Simulation summary

* HfO2(-111) (monoclinic, clean surface), Si atom (bonded to H and 3 C) of intact adsorbed SiHMe3, areal coverage of 0.76 per square nanometer: r2SCAN ΔSCF on r2SCAN+rVV10 geometries (remark: not checked against measurements) core-level Si 2p3/2 binding-energy shift (relative to Si bonded to H and 3 C in gaseous SiHMe3) 0.06 eV, initial-state part of the Si 2p3/2 shift (relative to Si bonded to H and 3 C in gaseous SiHMe3) 1.32 eV, final-state (screening) part of the Si 2p3/2 shift (relative to Si bonded to H and 3 C in gaseous SiHMe3) -1.26 eV